Computed values

SnPb4STe4 (space group No. 8)
functional: PBEsol
remark: doubtful
electron band mass: 0.12 mₑ

SnPbK2As2 (space group No. 156)
functional: rev-vdW-DF2
electron band mass: 0.20 mₑ

BeCu2Br4 (space group I-42m)
functional: LDA
electron band mass: 0.26 mₑ

Sn5CdTeS5 (space group No. 8)
functional: BEEF-vdW
electron band mass: 0.24 mₑ

MgSnSi2O6 (space group R3), sheet, 2 layers
functional: HSE06+D3
electron band mass: 1.04 mₑ

Mg12S10TeSe (space group No. 5)
functional: HSE06
electron band mass: 0.28 mₑ

CdHg2Zn2Se5 (space group Imm2)
functional: r2SCAN+rVV10
electron band mass: 0.05 mₑ

SnTi2O6 (space group No. 162)
functional: LDA
electron band mass: 0.76 mₑ

Pt3SnS8 (space group No. 164)
functional: rVV10
electron band mass: 0.43 mₑ

Hg2CdSe2Te (space group No. 36)
functional: HSE06
electron band mass: 0.04 mₑ

MnTiO4 (space group No. 13)
functional: LDA
remark: not the ground state
electron band mass: 0.82 mₑ

BiSb3Se4Te2 (space group No. 8)
functional: r2SCAN+D3(BJ)
electron band mass: 0.13 mₑ

SnGe4Si (space group No. 8)
functional: GAM
electron band mass: 0.02 mₑ

AlGa4P3As2 (space group No. 22)
functional: PBEsol
remark: doubtful: it relaxed to a cell whose proportions differ from the given one's by over 8%
electron band mass: 0.31 mₑ

In2YRbI6 (space group No. 146)
functional: MS-PBEl
remark: doubtful
electron band mass: 2.19 mₑ

LiAgHgSiSe4 (space group Pc)
functional: WC
electron band mass: 0.14 mₑ